Task: estimate the HISS result for Ta₂RuAl₃ [R3̄m].
Answer: lowest optical-branch frequency at the BZ center (negative for an imaginary mode) 105.2 cm⁻¹

Task: estimate the HSE06 result for HfNi₄Pt [F4̄3m].
Answer: lowest optical-branch frequency at the BZ center (negative for an imaginary mode) 121.8 cm⁻¹

Q: What does HSE06 give for Cu₃Sn [P6₃/mmc] ((112̄0)-plane biaxial strain: +3%)?
A: The lowest optical-branch frequency at the BZ center (negative for an imaginary mode) is 79.35 cm⁻¹.

Q: What does r²SCAN give for LuScB₂O₆ [R3̄] (uniaxial strain ε = +1% along [0001])?
A: The lowest optical-branch frequency at the BZ center (negative for an imaginary mode) is 128.9 cm⁻¹.

Q: What does MACE-MPA-0 (machine-learned potential) give for InPOS3 [P1]?
A: The lowest optical-branch frequency at the BZ center (negative for an imaginary mode) is 64.58 cm⁻¹.

Task: estimate the r²SCAN result for Ni₂Ru₃ [R3̄m].
Answer: lowest optical-branch frequency at the BZ center (negative for an imaginary mode) 79.75 cm⁻¹

Task: estimate the PET-OMat-S (machine-learned potential) result for SnSi₇ [Cm] ((001)-plane biaxial strain: +0.8%).
Answer: lowest optical-branch frequency at the BZ center (negative for an imaginary mode) 72.76 cm⁻¹

Q: What does r²SCAN give for CsSnGaF6 [P1] (remark: doubtful: this method may have relaxed the cell to another structure than the given one)?
A: The lowest optical-branch frequency at the BZ center (negative for an imaginary mode) is 27.48 cm⁻¹.

Task: estimate the r²SCAN result for BaSbAsO6 [P312].
Answer: lowest optical-branch frequency at the BZ center (negative for an imaginary mode) 93.96 cm⁻¹, average κL at room temperature 8.013 W m-1 K-1, in-plane (⊥ c) lattice thermal conductivity at room temperature 9.767 W m-1 K-1, c-axis component of the lattice thermal conductivity tensor at room temperature 4.505 W m-1 K-1 and average lattice thermal conductivity of the isotopically pure crystal at room temperature 8.062 W m-1 K-1

Task: estimate the LDA result for InAu2Sb [Pmmm].
Answer: lowest optical-branch frequency at the BZ center (negative for an imaginary mode) 13.07 cm⁻¹

Task: estimate the r2SCAN+rVV10 result for Sn₃S₂Te₄ [P3m1] (in the Zr₃S₂Te₄ lattice).
Answer: lowest optical-branch frequency at the BZ center (negative for an imaginary mode) 17.44 cm⁻¹

Task: estimate the GGA-PBEsol result for NiAs-type TiSe [P63/mmc] (-1% biaxial strain in the (11-20) plane).
Answer: lowest optical-branch frequency at the BZ center (negative for an imaginary mode) 178.0 cm⁻¹